{"formula": "β phase of the clean AlAs(001)-c(4×4) surface", "case": "reaction Ga(CH3)3(g) → Ga(CH3)2* + CH3* (dissociative adsorption) at the two atoms of one dimer (bare As and bare As), central dimer of the block, 1.28 nm² surface cell", "xc": "rev-vdW-DF2//r2SCAN+rVV10", "remark": "not checked against measurements", "E_ads before reaction (negative = bound) [eV]": -0.54, "E(product) − E(separated reactants) [eV]": -0.92}
{"formula": "otherwise hydrogen-terminated diamond(110)", "case": "reaction H(g) + F* → HF(g) (abstraction by a radical) at a surface C atom, H on an adjacent C, 1.07 nm² surface cell", "xc": "ωB97M-V//r2SCAN+rVV10 with a CCSD(T) cluster correction", "remark": "not checked against measurements", "E_ads before reaction (negative = bound) [eV]": 0.01, "reaction energy after desorption of the gaseous product, relative to the separated reactants [eV]": -1.11, "reaction energy excluding product desorption (separated reactants to adsorbed products) [eV]": -1.16, "product desorption energy [eV]": 0.05}
{"formula": "amorphous SiO2 with 4.1 F per nm²", "case": "ligand transfer F* + Ga(NMe2)3 → NMe2* + GaF(NMe2)2, which hands NMe2 to a top Si atom (originally bonded to 3 O and 1 F), 1.45 nm² cell", "xc": "RPBE//r2SCAN+rVV10", "remark": "not checked against measurements; one patch of a glass that a learned potential made; the surface is metastable, as it has a lower form", "E_ads before reaction (negative = bound) [eV]": 0.59}
{"formula": "otherwise clean GaN(10-10)", "case": "reaction GeH4(g) + NH2* → NH(GeH3)* + H2(g) (exchange with a surface group; the two bonds swap partners) at a surface Ga atom, a neighbouring N bears H, 1.32 nm² cell", "xc": "r2SCAN+rVV10", "remark": "not checked against measurements", "E_ads before reaction (negative = bound) [eV]": -0.53, "reaction energy after desorption of the gaseous product, relative to the separated reactants [eV]": -0.26, "reaction energy excluding product desorption (separated reactants to adsorbed products) [eV]": -0.43, "product desorption energy [eV]": 0.17}
{"formula": "clean α-MoO3(010) surface", "case": "ligand transfer O* + WOF4 → O-WOF3* + F*, which hands F to a top Mo atom (originally bonded to 6 O), lateral cell area of 1.29 nm²", "xc": "r2SCAN+rVV10", "remark": "not checked against measurements; the slab may be too thin", "E_ads before reaction (negative = bound) [eV]": -0.68, "energy of the product relative to the separated reactants [eV]": 0.12, "ΔE_rxn (separated reactants → product, most favourable site found) [eV]": -0.06}
{"formula": "amorphous Al2O3 with 7.2 F/nm²", "case": "ligand transfer F* + SiCl(CH3)3 → Cl* + SiF(CH3)3, which hands Cl to a top Al atom (originally bonded to 2 O and 2 F), lateral cell area of 1.11 nm²", "xc": "rev-vdW-DF2//r2SCAN+rVV10", "remark": "not checked against measurements; one patch of a glass that a learned potential made; the surface is metastable, as it has a lower form", "E_ads before reaction (negative = bound) [eV]": -0.78, "ΔEr from isolated reactants to desorbed products [eV]": -0.12, "E(adsorbed products) − E(separated reactants) [eV]": -0.46, "E_des of the gaseous product [eV]": 0.35}
{"formula": "β-Si3N4(0001) with 6.0 NH2 and 6.0 NH per nm²", "case": "reaction N-H* + CoCp(CO)2 → N-Co(CO)2* + CpH (first ligand exchange), 1.50 nm² cell", "xc": "rev-vdW-DF2//r2SCAN+rVV10", "remark": "not checked against measurements", "E_ads before reaction (negative = bound) [eV]": -0.47, "reaction energy after desorption of the gaseous product, relative to the separated reactants [eV]": 1.56, "reaction energy for the lowest-energy site found, between separated reactants and separated products [eV]": 1.52, "reaction energy excluding product desorption (separated reactants to adsorbed products) [eV]": 1.22, "product desorption energy [eV]": 0.33}
{"formula": "clean Al0.5Ga0.5N (10-10)", "case": "reaction Ga(CH3)3(g) → Ga(CH3)2* + CH3* (dissociative adsorption; Ga(CH3)2 goes to the N atom and CH3 to the Ga atom) at two bonded surface atoms (bare Ga and bare N), 1.27 nm² slab cell", "xc": "ωB97M-V//r2SCAN+rVV10", "remark": "not checked against measurements; one random arrangement of the alloy", "E_ads before reaction (negative = bound) [eV]": -2.04, "E(product) − E(separated reactants) [eV]": -2.75}
{"formula": "(100) germanium with a 2×1 dimer reconstruction and every dimer atom singly F-terminated", "case": "etch step (*Ge)2(*GeF)GeF + H2O(g) → (*Ge)2GeF(OH) + *GeHF (H2O breaking the Ge-Ge dimer bond), periodic slab with a lateral area of 1.28 nm²", "xc": "HSE06-D3(BJ)//r2SCAN+rVV10", "remark": "not checked against measurements", "adsorption energy E_ads before reaction (negative = exothermic) [eV]": -0.63, "energy change on forming the product from the separated reactants [eV]": -0.58}
{"formula": "Si(110) surface with each topmost Si atom bonded to one F atom", "case": "etch step (*Si)(*SiF)SiF2 + HCl(g) → (*Si)SiClF2 + *SiHF (HCl breaking the Si-Si chain bond; once the site has reacted with 1 F2), periodic slab with a lateral area of 1.25 nm²", "xc": "HSE06-D3(BJ)//r2SCAN+rVV10", "remark": "not checked against measurements", "adsorption energy E_ads before reaction (negative = exothermic) [eV]": -0.22, "energy change on forming the product from the separated reactants [eV]": -0.34}
{"formula": "fivefold-coordinated site on GaF3(01-12)", "case": "ligand transfer F* + Ga(NMe2)3 → NMe2* + GaF(NMe2)2, which hands NMe2 to a top Ga atom (originally bonded to 5 F), lateral cell area of 2.01 nm²", "xc": "rev-vdW-DF2//r2SCAN+rVV10", "remark": "not checked against measurements", "E_ads before reaction (negative = bound) [eV]": -2.88, "E(adsorbed products) − E(separated reactants) [eV]": -2.36}
{"formula": "otherwise bare AlN(11-20) surface", "case": "reaction NH3(g) + Cl* → NH2* + HCl(g) (exchange with a surface group; the molecule's H atom bonds to the surface group's Cl atom, and the rest of the molecule stays on the surface) at a surface Al atom, H on an adjacent N atom, 1.07 nm² surface cell", "xc": "r2SCAN+rVV10", "remark": "not checked against measurements", "adsorption energy E_ads of the reactant (negative = exothermic) [eV]": -1.86, "ΔE from infinitely separated reactants to infinitely separated products [eV]": 0.95}
{"formula": "clean InN (10-10)", "case": "reaction GeH4(g) → GeH3* + H* (dissociative adsorption; GeH3 goes to the N atom and H to the In atom) at two top atoms that face each other across a trough (bare In and bare N), 1.61 nm² slab cell", "xc": "HSE06-D3(BJ)//r2SCAN+rVV10", "remark": "not checked against measurements", "E_ads before reaction (negative = bound) [eV]": -0.54, "E(product) − E(separated reactants) [eV]": -1.68}
{"formula": "hydroxylated hexagonal La2O3(0001) with a surface OH concentration of 10.0 × 10¹⁴ cm⁻²", "case": "reaction O-AlEt2* + H2O → O-AlEt(OH)* + C2H6 (co-reactant's ligand exchange; following O-H* + AlEt3 → O-AlEt2* + C2H6; the grafted Al is bonded to one O and one OH of the surface), 1.20 nm² slab cell", "xc": "RPBE//r2SCAN+rVV10", "remark": "not checked against measurements", "E_ads before reaction (negative = bound) [eV]": -0.22, "reaction energy after desorption of the gaseous product, relative to the separated reactants [eV]": -1.50, "reaction energy for the lowest-energy site found, between separated reactants and separated products [eV]": -2.11, "reaction energy excluding product desorption (separated reactants to adsorbed products) [eV]": -1.23, "product desorption energy [eV]": -0.26}
{"formula": "clean TiN(100)", "case": "reaction MeOH → OMe* + H* (dissociative adsorption), 1.16 nm² slab cell", "xc": "r2SCAN+rVV10", "remark": "not checked against measurements; its electronic state is in doubt", "E_ads before reaction (negative = bound) [eV]": -0.84, "E(product) − E(separated reactants) [eV]": -0.80, "reaction energy ΔE, separated reactants → product, at the most favorable site found [eV]": -1.29}
{"formula": "InF3(01-12) surface", "case": "ligand transfer F* + AlCl(CH3)2 → Cl* + AlF(CH3)2, which hands Cl to a top In atom (originally bonded to 6 F; already with 2 Cl in place of as many F), lateral cell area of 1.17 nm²", "xc": "RPBE//r2SCAN+rVV10", "remark": "not checked against measurements", "E_ads before reaction (negative = bound) [eV]": -0.63}
{"formula": "clean InAs (110)", "case": "reaction NH3(g) → NH2* + H* (dissociative adsorption; NH2 goes to the In atom and H to the As atom) at two bonded surface atoms (bare In and bare As), 1.57 nm² slab cell", "xc": "rev-vdW-DF2//r2SCAN+rVV10", "remark": "not checked against measurements", "E_ads before reaction (negative = bound) [eV]": -0.99, "E(product) − E(separated reactants) [eV]": 0.62}
{"formula": "HfF4(-111) surface", "case": "ligand transfer F* + HCl → Cl* + HF, which hands Cl to a top Hf atom (originally bonded to 6 F), lateral cell area of 1.78 nm²", "xc": "rev-vdW-DF2//r2SCAN+rVV10", "remark": "not checked against measurements", "E_ads before reaction (negative = bound) [eV]": -0.33, "ΔEr from isolated reactants to desorbed products [eV]": 0.24, "E(adsorbed products) − E(separated reactants) [eV]": -0.05, "E_des of the gaseous product [eV]": 0.29}
{"formula": "aminated monoclinic HfO2(001), with 3.8 bridging NH2 and 3.8 bridging OH per nm²", "case": "reaction N-H* + SiH3(NiPr2) → N-SiH3* + HNiPr2 (first ligand exchange), 1.06 nm² cell", "xc": "HSE06-D3(BJ)//r2SCAN+rVV10", "remark": "not checked against measurements", "adsorption energy E_ads of the reactant (negative = exothermic) [eV]": -0.90, "ΔE from infinitely separated reactants to infinitely separated products [eV]": 0.52, "net energy change from isolated reactants to isolated products at the most favorable site examined [eV]": -0.36, "energy change on going from infinitely separated reactants to surface-bound products, before any desorb [eV]": -0.54, "gaseous product desorption energy [eV]": 1.06}
{"formula": "β-ZrF4(100) with one extra ZrF4 unit", "case": "ligand transfer F* + B(CH3)3 → CH3* + BF(CH3)2, which hands CH3 to the added Zr atom (originally bonded to 6 F), lateral cell area of 1.54 nm²", "xc": "rev-vdW-DF2//r2SCAN+rVV10", "remark": "not checked against measurements", "E_ads before reaction (negative = bound) [eV]": -0.20, "ΔEr from isolated reactants to desorbed products [eV]": 0.88, "E(adsorbed products) − E(separated reactants) [eV]": 0.34, "E_des of the gaseous product [eV]": 0.54}
{"formula": "LaF3(0001) surface", "case": "ligand transfer F* + SiHCl(CH3)2 → H* + SiFCl(CH3)2, which hands H to a top La atom (originally bonded to 9 F), lateral cell area of 1.33 nm²", "xc": "RPBE//r2SCAN+rVV10", "remark": "not checked against measurements", "E_ads before reaction (negative = bound) [eV]": 0.38, "ΔEr from isolated reactants to desorbed products [eV]": 0.98, "E(adsorbed products) − E(separated reactants) [eV]": 1.08, "E_des of the gaseous product [eV]": -0.09}
{"formula": "clean monoclinic WO3(001)", "case": "reaction WF6 → WF5* + F* (dissociative adsorption), 1.08 nm² slab cell", "xc": "HSE06-D3(BJ)//r2SCAN+rVV10", "remark": "not checked against measurements", "E_ads before reaction (negative = bound) [eV]": -0.68, "E(product) − E(separated reactants) [eV]": -0.30, "reaction energy ΔE, separated reactants → product, at the most favorable site found [eV]": -0.49}
{"formula": "clean monoclinic ZrO2(-111)", "case": "reaction SiH2Cl2 → SiH2Cl* + Cl* (dissociative adsorption), periodic cell with a 1.33 nm² cross section", "xc": "rev-vdW-DF2//r2SCAN+rVV10", "remark": "not checked against measurements", "adsorption energy E_ads of the reactant (negative = exothermic) [eV]": -1.25, "E(product) − E(separated reactants) [eV]": -1.96, "reaction energy from separated reactants to product at the most stable site found [eV]": -2.32}
{"formula": "β-phase Ga2O3(010) surface after hydroxylation, with areal densities of 5.8 nm⁻² for terminal OH and 5.8 nm⁻² for bridging OH", "case": "reaction O-H* + Ga(acac)3 → O-Ga(acac)2* + Hacac (first ligand exchange), 1.37 nm² slab cell", "xc": "rev-vdW-DF2//r2SCAN+rVV10", "remark": "not checked against measurements; a bond of the adsorbed molecule has already changed; that state lies past the path's highest saddle", "E_ads before reaction (negative = bound) [eV]": -1.11}
{"formula": "ScF3(100) at its fivefold site", "case": "ligand transfer F* + SiHCl(CH3)2 → Cl* + SiHF(CH3)2, which hands Cl to a top Sc atom (originally bonded to 5 F), 1.62 nm² cell", "xc": "rev-vdW-DF2//r2SCAN+rVV10", "remark": "not checked against measurements", "E_ads before reaction (negative = bound) [eV]": -0.84, "ΔEr from isolated reactants to desorbed products [eV]": -0.23, "E(adsorbed products) − E(separated reactants) [eV]": -0.81, "E_des of the gaseous product [eV]": 0.58}
{"formula": "hydroxylated cubic bixbyite In2O3(111) with 3.4 bridging OH groups per nm²", "case": "reaction O-ZnCl* + H2O → O-Zn(OH)* + HCl (co-reactant's ligand exchange; following O-H* + ZnCl2 → O-ZnCl* + HCl; the grafted Zn is bonded to one O and one OH of the surface), 1.78 nm² slab cell", "xc": "RPBE//r2SCAN+rVV10", "remark": "not checked against measurements", "E_ads before reaction (negative = bound) [eV]": -0.69, "reaction energy after desorption of the gaseous product, relative to the separated reactants [eV]": 1.01, "reaction energy for the lowest-energy site found, between separated reactants and separated products [eV]": 1.02}
{"formula": "otherwise clean GaN(10-10) with one Si atom in the nearest like top site that isn't bonded to the site", "case": "reaction NH3(g) + CH3* → NH2* + CH4(g) (exchange with a surface group; the molecule's H atom bonds to the surface group's C atom, and the rest of the molecule stays on the surface) at a surface Ga atom, H on an adjacent N, 1.32 nm² surface cell", "xc": "rev-vdW-DF2//r2SCAN+rVV10", "remark": "not checked against measurements", "E_ads before reaction (negative = bound) [eV]": -1.86, "reaction energy after desorption of the gaseous product, relative to the separated reactants [eV]": -1.07, "reaction energy excluding product desorption (separated reactants to adsorbed products) [eV]": -1.27, "product desorption energy [eV]": 0.20}
{"formula": "NH2/OH/NH-terminated a-Si2N2O (1.7, 3.4 and 3.4 groups/nm², respectively)", "case": "etch step (*O)SiF3 + HCl(g) → *OH + SiClF3(g) (HCl breaking the last Si-O back bond; once the site has reacted with 2 HF; the site also has a dative bond to *NH2), at the Si coordinated before reaction to three F (1.64, 1.64, 1.67 Å), one N (1.75 Å) and one O (1.77 Å), the 1.77 Å bond breaking, 1.18 nm² cell", "xc": "r2SCAN+rVV10", "remark": "not checked against measurements; a proton is already shared or passed in the adsorbed state; one patch of a glass that a learned potential made; one site of one small amorphous model; other bonds change too; the reference surface relaxed to a lower form; the surface is metastable, as it has a lower form", "adsorption energy E_ads before reaction (negative = exothermic) [eV]": -0.69}
{"formula": "hydroxylated rutile SnO2(110) with 4.7 on-top OH and 4.7 bridging OH per square nanometre", "case": "reaction O-SnMe3* + H2O → O-SnMe2(OH)* + CH4 (co-reactant's ligand exchange; following O-H* + SnMe4 → O-SnMe3* + CH4; the grafted Sn is bonded to one O of the surface), 1.29 nm² slab cell", "xc": "r2SCAN+rVV10", "remark": "not checked against measurements; sensitive to the slab's thickness", "E_ads before reaction (negative = bound) [eV]": -0.74}
{"formula": "BaF2(111) surface", "case": "ligand transfer F* + AlCl(CH3)2 → CH3* + AlFCl(CH3), which hands CH3 to a top Ba atom (originally bonded to 7 F), lateral cell area of 1.48 nm²", "xc": "rev-vdW-DF2//r2SCAN+rVV10", "remark": "not checked against measurements", "E_ads before reaction (negative = bound) [eV]": -1.86, "ΔEr from isolated reactants to desorbed products [eV]": 1.19, "E(adsorbed products) − E(separated reactants) [eV]": -0.89, "E_des of the gaseous product [eV]": 2.08}
{"formula": "OH/H-terminated Si0.5Ge0.5(100) (OH on Si and H on Ge in each dimer, alternating sides of the row)", "case": "etch step (*Ge)2(*GeH)Si(OH) + HBr(g) → (*Ge)(*GeH)SiBr(OH) + *GeH (HBr breaking the Si-Ge back bond), central Si with r(Si–O) = 1.66 Å and r(Si–Ge) = 2.39, 2.39, 2.46 Å before reaction, scissile bond 2.39 Å, A_cell = 1.22 nm²", "xc": "RPBE//r2SCAN+rVV10", "remark": "not checked against measurements; one random arrangement of the alloy", "adsorption energy E_ads before reaction (negative = exothermic) [eV]": -0.10, "energy change on forming the product from the separated reactants [eV]": 0.38, "ΔE_rxn (separated reactants → product, best site found) [eV]": 0.04}
{"formula": "rutile-structured GeO2 (110) surface without adsorbates", "case": "etch step NF3(g) → F (on 1 Ge) + NF2 (on 1 O) (NF3 breaking its N-F bond), periodic slab with a lateral area of 1.07 nm²", "xc": "rev-vdW-DF2//r2SCAN+rVV10", "remark": "not checked against measurements; sensitive to the slab's thickness", "adsorption energy E_ads before reaction (negative = exothermic) [eV]": -0.29, "energy change on forming the product from the separated reactants [eV]": -1.53}